DFT results

| Compound | Space group | Case | Method | DOS within ~0.4 eV of EF [states/eV per atom] |
|---|---|---|---|---|
| Pd₄Ni₄Ge₅Si₃ | Pm | Cu(Ni) defect (next to 5 Ge, 3 Ni, 1 Pd and 1 Si), substituted fraction x = 1/8 | DFT-HSE06 | 0.243 |